Simulation summary

Task: estimate the LDA result for oxygen-deficient, yttrium-doped HfO₂ in the polar Pca21 structure (compensating vacancies on 3.12% of O sites, dopants on 12.5% of cation sites and filling adjacent cation layers one by one along the c axis) (crossing pathway (O through the cation planes, via Pbcm), uniform ferroelectric switching in a Hf₂₈Y₄O₆₂ supercell at zero stress) (remark: not checked against measurements; a more distorted form of the stress-free polar phase is lower; includes an atom's hop to another site).
Answer: barrier height for polarization switching 168.6 meV per formula unit, relative energy of the reversed state (initial state = 0, dopants not redistributed) 18.5 meV per formula unit and half of the polarisation reversal 2P_s along the c-axis 71.7 μC cm⁻²

Task: estimate the LAK with a full core hole on r²SCAN geometries result for an O atom (neighbours Ga at 1.85 Å (which has 4 O), In at 2.16 Å (6 O), Ga at 2.19 Å (5 O), In at 2.42 Å (6 O)) in amorphous In-Ga-Zn-O (In:Ga:Zn = 3:2:1) (pristine, quenched model 6, 1 eV broadening, energies calibrated against the measured ZnO peak) (remark: such values missed their lab check; a learned potential made the glass).
Answer: rising-edge energy at 0.25 Mb in the O K-edge absorption spectrum 531.93 eV, centroid energy of the O K-edge absorption spectrum between 528 and 548 eV 538.37 eV, position of the 1st of 2 absorption peaks at the O K edge 533.7 eV and O K-edge absorption peak energy (2nd of 2 peaks) 539.4 eV

Q: What does r²SCAN on HSE06 geometries give for a Cu(Y) center in cubic yttrium oxide [Ia-3] (charge +1, spin 1/2, on the Y site with 6 O at a mean 2.28 Å, about C1 symmetry, nucleus: O with 3 Y at 2.27 to 2.37 Å, with the most spin) (remark: in a test radical the isotropic part was over 25% off the all-electron value)?
A: The ¹⁷O isotropic hyperfine coupling constant is -87.7 MHz and the anisotropic part b of the ¹⁷O hyperfine interaction (A∥ = a_iso + 2b) is -113 MHz.

Task: estimate the r²SCAN result for SnAu [P6₃/mmc] (NiAs-type, uniaxial tension along [0001], other stress components relaxed).
Answer: minimum phonon frequency over q-points commensurate with a small supercell at a tensile strain of 6.2% (excluding acoustic modes at Γ, imaginary given as negative) 0.94 THz

Q: What does rev-vdW-DF2 give for Al diffusion along the coherent interface of Cu(111) with two sheets of h-BN (coincidence-site match of 1:1 surface cells, θ = 0°, BN strain 0.7%, 0.7%) (remark: the same calculation in r2SCAN missed its lab check; an idealized interface)?
A: The Em(Al_Cu–V_Cu) along [-101] is 0.62 eV, the Em(Al_Cu–V_Cu) along [1-21] is 0.62 eV, the barrier to aluminum migration by an interstitial or interstitialcy mechanism along [-101] is 0.97 eV and the barrier to aluminum migration by an interstitial or interstitialcy mechanism along [1-21] is 0.97 eV.

Q: What does r²SCAN+rVV10 give for an F atom (bonded to Si of the surface; one of 3 alike) of reacted ClF3 (split into Cl (on Si) and 3 × F (on Si)) on dimerized Si(100) (2×1) with a monolayer of F, one on each dimer atom (at a coverage of 0.85/nm²) (remark: other products may be lower)?
A: The adsorbate–surface F–Si bond length is 1.60 Å and the z coordinate relative to the highest non-hydrogen atom of the slab without adsorbate is -1.0 Å.

Q: What does rev-vdW-DF2 give for H adatom on Ir(211) with 1.6 MeCp per nm² preadsorbed (surface cell area 1.82 nm²) (remark: this method missed its lab check on clean surfaces)?
A: The formation energy E_f with respect to gaseous H₂ is -0.76 eV.

Task: estimate the r²SCAN result for the Sn(C)-Cᵢ complex in cubic diamond (carbon) (charge +1, Cs symmetry, local vibrational mode: the 4th highest of 4 found about its light atoms, mostly of atoms other than the defect's C) (remark: the defect has a further local mode, which wasn't calculated).
Answer: change in harmonic wavenumber when the defect's carbon-12 atom is replaced by carbon-13 -1.4 cm⁻¹

Task: estimate the r²SCAN result for an excess Mo atom in non-crystalline Sc₂O₃ (q = +1, average of the lowest-energy sites of the cells) (remark: a learned potential made the glass; charge or spin leaves the guest in some cells).
Answer: Bader effective charge of Mo, positive for electron loss 1.27 e and total magnetic moment 3 μB

Task: estimate the harmonic transition-state theory on RPBE//rev-vdW-DF2 result for the loss of one H atom from adsorbed CH₂NH₂ to the Al/Ru-terminated RuAl(110) surface, leaving CHNH₂* and H*.
Answer: log10 of the forward rate coefficient in s⁻¹ at 200 °C 10.1, log10 of the forward rate coefficient in s⁻¹ at 300 °C 10.6, log10 of the forward rate coefficient in s⁻¹ at 400 °C 10.9 and log₁₀(k_−1/s⁻¹), reverse step, per site with θ = 1 for each reacting adsorbate, T = 300 °C 8.2

Task: estimate the LAK on r²SCAN geometries result for an O atom (bonded to 2 In, 1 Ga and 1 Zn; 3.39 Å from the defect) at an O vacancy (charge +2; the missing O was bonded to 3 In and 1 Zn; nearest metals In at 2.3 Å, In at 2.3 Å, In at 2.4 Å, Zn at 2.8 Å and Zn at 3.3 Å) in amorphous In-Ga-Zn oxide (In:Ga:Zn = 2:1:3) (remark: such values missed their lab check; a learned potential made the glass).
Answer: ¹⁷O NMR quadrupolar coupling parameter C_Q -1.11 MHz

Task: estimate the HSE06-D3(BJ)//r²SCAN+rVV10 result for the reaction O-Sn(iPr)(NMe2)2* + H2O → O-Sn(iPr)(NMe2)(OH)* + HNMe2 (co-reactant's ligand exchange; following O-H* + Sn(iPr)(NMe2)3 → O-Sn(iPr)(NMe2)2* + HNMe2; the grafted Sn is bonded to one O of the surface) on α-cristobalite SiO₂(101) slab with 4.9 single Si–OH groups per square nanometer of surface (1.63 nm² supercell).
Answer: calculated electronic gap of the thin slab model with its surface states prior to the reaction step 5.01 eV, highest occupied orbital energy E_HOMO of the unreacted slab (vacuum level at zero) -6.09 eV, slab LUMO energy relative to vacuum before the reaction step -1.08 eV, calculated thin-slab band gap including surface states at the transition state 4.99 eV, calculated thin-slab Eg including surface states after reaction and desorption of any gaseous byproduct 4.79 eV and highest occupied orbital energy E_HOMO of the reacted slab (vacuum level at zero, any gaseous product desorbed) -6.44 eV

Task: estimate the RPBE on r²SCAN geometries result for Be migration by the vacancy mechanism in W2C [P-31m] (on W's site, paired with a vacancy of W, rich limits set by the pure elements or spontaneous vacancies, ignoring other compounds) (remark: the same calculation in r2SCAN missed its lab check; diffusion in real samples may be far faster).
Answer: Ea for diffusion, equilibrium cv, W-rich 3.69 eV and Ea for diffusion, equilibrium cv, C-rich 3.64 eV

Q: What does PW6B95-D3(BJ)//ωB97X-D3(BJ) give for the gas-phase oxidative addition CoCl2 + CH3CH2I → Co(C2H5)Cl2I (remark: the same calculation in ωB97M-V missed its lab check on activation energies; the saddle lies below the product; backside and radical paths weren't searched)?
A: The enthalpy of activation at 298 K relative to the separated reactants on the quartet path is 64.9 kJ mol⁻¹.

Q: What does r²SCAN+rVV10 on rev-vdW-DF2 geometries give for an ordered monolayer of the thiol C6H5F9S (R-SH → RS* + H*, R = 1H,1H,2H,2H-perfluorohexyl, H* on a surface anion) on clean wurtzite ZnO(10-10) (2-molecule cell, 2.39 molecules/nm²) (remark: not checked against measurements)?
A: The energy change per molecule on reaction of the gas with the uncoated surface (negative if energy is released) is -2.63 eV.

Task: estimate the PBEsol on HSE06 geometries result for interstitial H (charge +1; 1.0 Å into the amorphous SiO2 from the interface; nearest its centre are H at 0.0 Å, O at 1.0 Å and O at 2.1 Å) in a stack of o-phase Hf₀.₅Zr₀.₅O₂(100) on an amorphous SiO₂ layer (remark: atoms' shifts narrowly missed their lab check; one small model of the interface; the alloy is an ordered stand-in).
Answer: initial-state shift in the 1s binding energy of one oxygen atom caused by the defect centered 2.9 Å away 0.21 eV, initial-state shift in the 2p binding energy of one silicon atom caused by the defect centered 2.9 Å away 0.24 eV, defect-induced ΔEB(O 1s) (initial state, averaged over 2 atoms 3.0 Å from the defect center) 0.19 eV, initial-state shift in the 4f binding energy of one hafnium atom caused by the defect centered 3.0 Å away 0.07 eV, defect-induced initial-state O 1s binding-energy shift for one atom 3.2 Å from the defect center (3rd highest value among 3 site types at that distance) 0.14 eV and defect-induced initial-state O 1s binding-energy shift for one atom 3.2 Å from the defect center (2nd highest value among 3 site types at that distance) 0.23 eV

Task: estimate the HISS result for an Y(Si) center in 4H-silicon carbide [P6₃mc] (at the k site of Si, total magnetic moment 1 μ_B for q = 0 and 0 μ_B for q = -1) (remark: such values missed their lab check).
Answer: photoluminescence linewidth at 0 K for recombination of a conduction-band electron with the defect in charge state 0 0.39 eV and full width at half maximum of the emission band at 0 K for hole capture at charge -1 0.38 eV

Task: estimate the r²SCAN result for C trapped at a vacancy of Al in AlTiN₂ [I4₁/amd] (C in a 1N shell, host N pushed off the lattice, vacancy formation included, source CH₄, product H₂, removed Al as the pure element) (remark: not checked against measurements; a site further from the vacancy may bind it more).
Answer: solution energy without ZPE correction 7.05 eV and ZPE-corrected solution energy 6.52 eV

Q: What does HSE give for a Si dangling bond (backed by three O) with added SH near the interface of SiO2 on Si(110) (4.3 Å into the amorphous SiO2 from interface 2) (remark: one site in one model; shallow levels aren't counted; a lower structure may be missing)?
A: The single stable charge state over the full range of EF in the Si gap is 0.00 e.

Q: What does r²SCAN+rVV10 give for mixed Cl/F-terminated Ge(100)-(2×1), made from the one-Cl-per-dimer-atom surface by replacing 1.6 Cl per nm² with F (1.28 nm² surface cell) (remark: from a provisional projection)?
A: The mean F-Ge ICOHP for added F bonded to 1 Ge is -7.03 eV and the ⟨ICOBI⟩(F–Ge), added F, CN_Ge = 1 is 0.69.

Task: estimate the rev-vdW-DF2//r²SCAN+rVV10 result for the reaction O-WCl4* + H2O → O-WCl3(OH)* + HCl (co-reactant's ligand exchange; following O-H* + WCl5 → O-WCl4* + HCl; the grafted W is bonded to one O of the surface) on hydroxylated alpha-Al₂O₃ (0001) surface with 15.3 bridging OH groups per square nanometre (1.37 nm² surface cell) (remark: not checked against measurements).
Answer: binding energy before reaction (negative if bound) -0.60 eV, reaction energy ΔE, separated reactants → separated products 0.23 eV, overall reaction energy at the best site found, separated reactants to separated products 0.08 eV, reaction energy ΔE, separated reactants → adsorbed products (before desorption) -0.29 eV and desorption energy of the gas-phase product 0.52 eV

Task: estimate the HSE result for a substitutional H on an O site in amorphous indium silicon oxide (In/Si = 5/1) (EF at the CBM, chemical potentials referenced to ½O₂ and ½H₂) (remark: a learned potential made the glass; not checked against measurements).
Answer: formation energy spread (1σ) over sites at charge +1 0.42 eV

Task: estimate the r²SCAN result for a Zn atom (bonded to 4 O at 1.87 to 2.10 Å) in amorphous In-Zn oxide (In:Zn = 1:3) (defect-free, quenched sample 6) (remark: such values missed their lab check; a learned potential made the glass).
Answer: zinc-67 quadrupolar coupling C_Q 30.3 MHz and EFG asymmetry parameter η 0.52

Task: estimate the PBEsol ΔSCF on r²SCAN geometries result for the Ga(As)-N(As) complex in gallium arsenide (GaAs) (charge -2, atom: Ga with 4 Ga at 2.36 to 2.40 Å, part of the defect) (remark: such values missed their lab check, which had only other elements; one k-point can split like atoms by about 0.3 eV).
Answer: change in gallium 2p binding energy from its perfect-crystal value -1.91 eV

Q: What does ωB97M-V//r²SCAN+rVV10 give for the ligand transfer F* + SiCl(CH3)3 → Cl* + SiF(CH3)3, which hands Cl to a top Hf atom (originally bonded to 5 F and 3 O) on fluorinated (-111)-oriented slab of monoclinic HfO₂ with 18.3 × 10¹⁴ fluorine atoms per cm² (1.31 nm² surface cell) (remark: r2SCAN+rVV10 missed its lab check on barriers; a lower path may exist; a surface atom is also pulled from its site; the starting site has a lower form; the surface is metastable, as it has a lower form)?
A: The forward activation barrier starting from the adsorbed reactant is 1.49 eV, the energy of the TS referenced to the separated reactants is 0.84 eV, the reverse activation energy from the adsorbed products is 0.68 eV and the overall activation barrier including product desorption (maximum energy increase from any state to a subsequent one) is 1.49 eV.

Task: estimate the HISS result for an O vacancy with added H near the interface of HfO2 on Si(001) (6.5 Å into the amorphous HfO2 from interface 1, the upper (001) face of Si against HfO2) (remark: one site in one model; a lower structure may be missing; the passivant doesn't stay bonded at the defect; an unsure charge correction; its depth differs with its charge; not checked against measurements).
Answer: binding energy relative to an isolated H atom with the Fermi level at the Si valence band maximum (positive = bound) 2.83 eV

Q: What does HISS + one-dimensional multiphonon theory with HSE06 coupling give for an Ag(Ga) center in CuAu-I ordered GaInAs₂ (spin magnetic moments of 1 and 0 μB in charge states -1 and -2, respectively) (remark: other routes probably dominate; such values missed their lab check badly, and real capture can be far faster)?
A: The direct multiphonon electron capture cross-section at room temperature, charge state -1 is 8.9e-21 cm².

Task: estimate the PBEsol on rescaled r²SCAN geometries result for the W-O pair (W on Ru's site and interstitial O) in ruthenium (Ru) [P6₃/mmc] (supercell of 96 sites, pair distance 3.14 Å, 2 shared host neighbours, O with 4 neighbouring Ru) (remark: not checked against measurements; the interaction reaches far, so further shells and periodic images may matter).
Answer: binding energy (positive for attraction) -0.055 eV

Task: estimate the r²SCAN on HSE06 geometries result for Zr on In's site next to interstitial O in bixbyite In2O3 [Ia-3] (charge 0, spin 1/2, on the In site with 6 O at a mean 2.19 Å, about C1 symmetry, nucleus: In with 6 O at 2.09 to 2.22 Å, 3.8 Å from the atom with the most spin) (remark: this charge is never the stable one; the isotropic part lacks core polarization).
Answer: indium-115 isotropic HFC constant -48.4 MHz and axial component of the ¹¹⁵In hyperfine tensor, (A∥ − a_iso)/2 2.86 MHz

Q: What does r²SCAN give for W on a Co site at the Σ5 (310)[001] symmetric tilt grain boundary of CaF2-type CoSi₂ (solute on the Co site 1.4 Å away from the interface plane, boundary area of 0.89 nm² per solute atom) (remark: not checked against measurements; a lower, rearranged form isn't counted)?
A: The segregation energy from its most stable form, off the lattice sites beside an empty Co site, in bulk CoSi2 (negative if bound) is -1.30 eV.

Task: estimate the ωB97M-V//ωB97X-D3(BJ) result for the gas-phase reaction Nb(CH₃)₃Cl₂ + N₂H₄ → Nb(NH₂NH)(CH₃)₂Cl₂ + CH₄.
Answer: quantum tunnelling correction factor at 100 °C from the Eckart model for the highest transition state 3.3, quantum tunnelling correction factor at 200 °C from the Eckart model for the highest transition state 2.1, quantum tunnelling correction factor at 300 °C from the Eckart model for the highest transition state 1.7 and quantum tunnelling correction factor at 400 °C from the Eckart model for the highest transition state 1.5

Task: estimate the HSE06 on r²SCAN geometries result for Si diffusion via vacancies in zirconium diboride (ZrB₂) [P6/mmm] (Zr-site substitutional–vacancy pair, vacancy also on the Zr site) (remark: not checked against measurements; a hybrid on so coarse a k-mesh is unreliable in a metal; activation energies built on it missed their lab check).
Answer: migration energy in the (001) plane 4.64 eV and highest transition-state energy among the impurity hops, referenced to the ground-state impurity–vacancy complex 4.64 eV